Simulation summary

Crystal  Space group  System  Method  Remark  Result
PtNi4  I4/m  V_Ni^0 defect, supercell of 30 atoms  hybrid DFT (HSE06)  doubtful: the cells may be in different spin or electronic states, so their differences needn't come from the stated change  electronic density of states near the Fermi level (within about 0.4 eV) 0.303 states/eV per atom; spin polarization near E_F -36.26 %; total spin magnetic moment of the cell 23.78 Bohr magnetons; largest atomic spin magnetic moment 1.194 Bohr magnetons
Co2Cu5Al  R-3m  Ni_Co defect, Ni doping level: 25%  BEEF-vdW  -  electronic density of states near the Fermi level (within about 0.4 eV) 0.629 states/eV per atom; spin polarization near E_F -33.62 %; total spin magnetic moment of the cell 4.443 Bohr magnetons; largest atomic spin magnetic moment 1.591 Bohr magnetons
Th2Al2C3  Pnnm  La_Th defect, 1/8 substitution  hybrid DFT (HSE06)  -  electronic density of states near the Fermi level (within about 0.4 eV) 0.145 states/eV per atom
HfZr2Cr2N5  C2/m  neutral N vacancy (next to 2 Cr, 1 Hf and 3 Zr), 30-atom cell  r2SCAN-L  -  electronic density of states near the Fermi level (within about 0.4 eV) 0.369 states/eV per atom; spin polarization near E_F 9.43 %; total spin magnetic moment of the cell 15.37 Bohr magnetons; largest atomic spin magnetic moment 2.785 Bohr magnetons
TiRh2Al8  Immm  neutral Al vacancy (next to 8 Al, 2 Rh and 2 Ti), 33-atom cell  r2SCAN+SOC  -  electronic density of states near the Fermi level (within about 0.4 eV) 0.409 states/eV per atom
ZrTi3C3N  R3m  V_Zr^0 defect, supercell of 32 atoms  revTPSS  -  electronic density of states near the Fermi level (within about 0.4 eV) 0.215 states/eV per atom
MgZr3Pt2PdIn2  Cm  Zr_i^0 defect, supercell of 27 atoms  r2SCAN+SOC  -  electronic density of states near the Fermi level (within about 0.4 eV) 0.487 states/eV per atom
LaYIn6  P4/mmm  Tl_In defect (next to 8 In, 2 La and 2 Y), 1/24 substitution  r2SCAN+D3(BJ)  -  electronic density of states near the Fermi level (within about 0.4 eV) 0.426 states/eV per atom
Ti2In5  P4/mbm  Pd substituting for In (site 2 of 2), 1 in 20  DFT-PBEsol  -  electronic density of states near the Fermi level (within about 0.4 eV) 0.726 states/eV per atom
FeCoAs  P31m  Ir substituting for Co, 1 in 9  optB88-vdW  -  electronic density of states near the Fermi level (within about 0.4 eV) 0.925 states/eV per atom; spin polarization near E_F -57.13 %; total spin magnetic moment of the cell 19.72 Bohr magnetons; largest atomic spin magnetic moment 2.195 Bohr magnetons
WGe2  I4/mmm  Mn_Ge defect, 1/18 substitution  DFT-PBEsol  -  electronic density of states near the Fermi level (within about 0.4 eV) 0.315 states/eV per atom; spin polarization near E_F 12.99 %; total spin magnetic moment of the cell 3.51 Bohr magnetons; largest atomic spin magnetic moment 3.265 Bohr magnetons
Sc6P3As2Sb  P-1  -  TM  -  electronic density of states near the Fermi level (within about 0.4 eV) 0.172 states/eV per atom
MgTa2Pd9  P4/mmm  -  MS-PBEl  -  electronic density of states near the Fermi level (within about 0.4 eV) 0.406 states/eV per atom
Hf2TiTe6  -  neutral Hf vacancy in a sheet, 27-atom cell  DFT (r2SCAN)  doubtful  electronic density of states near the Fermi level (within about 0.4 eV) 0.397 states/eV per atom
Mg4PdPtH8  Cmmm  -  DFT (r2SCAN)  -  electronic density of states near the Fermi level (within about 0.4 eV) 0.090 states/eV per atom; alloy formation enthalpy from the I4/mmm parent compounds Mg2PdH4 and Mg2PtH4 -0.873 meV atom⁻¹
2H-NbSe2  -  Sb_Nb defect, 1/8 substitution  HSE06+D3(BJ)  doubtful: the cell isn't fully relaxed  electronic density of states near the Fermi level (within about 0.4 eV) 0.424 states/eV per atom
Ta3Mo8  C2/m  -  hybrid DFT (HSE06)  -  electronic density of states near the Fermi level (within about 0.4 eV) 0.389 states/eV per atom
Zr2Cu2GeSiSb2  P-4m2  Cu_Si^0 defect, supercell of 32 atoms  DFT (r2SCAN)  -  electronic density of states near the Fermi level (within about 0.4 eV) 0.259 states/eV per atom
CoPt3  Pm-3m  Mn substituting for Co, 1 in 8  DFT (r2SCAN)  -  electronic density of states near the Fermi level (within about 0.4 eV) 0.774 states/eV per atom; spin polarization near E_F -14.40 %; total spin magnetic moment of the cell 24.8 Bohr magnetons; largest atomic spin magnetic moment 4.131 Bohr magnetons
Pd2Al  Pnma  Fe_Pd defect (site 2 of 2), 1/16 substitution  optB88-vdW  -  electronic density of states near the Fermi level (within about 0.4 eV) 0.434 states/eV per atom; spin polarization near E_F -21.05 %; total spin magnetic moment of the cell 3.073 Bohr magnetons; largest atomic spin magnetic moment 2.670 Bohr magnetons
Ta2Ru3IrAl2  P4mm  V_Ta^0 defect (8-fold site), supercell of 32 atoms  DFT-PBEsol  -  electronic density of states near the Fermi level (within about 0.4 eV) 0.472 states/eV per atom
Mo2C  P-31m  Co_Mo defect, 1/18 substitution  DFT (LDA)  -  electronic density of states near the Fermi level (within about 0.4 eV) 0.657 states/eV per atom
Rh6CuAl5  Cmmm  -  hybrid DFT (HSE06)  -  electronic density of states near the Fermi level (within about 0.4 eV) 0.188 states/eV per atom
W2GaSi3  P4mm  V_W^0 defect (next to 1 Ga and 9 Si), supercell of 24 atoms  DFT (LDA)  -  electronic density of states near the Fermi level (within about 0.4 eV) 0.336 states/eV per atom